TASK run on Al2InPAs2 (space group Imm2, No. 44), at 1 GPa finished: calculated min. direct gap = 2.838 eV